adsorbed CH₃C(O)NC on Ru(0001) by rev-vdW-DF2 (remark: this method missed its lab check) -> formation energy (against CH4(g), NH3(g), H2O(g) and H2(g)) 2.95 eV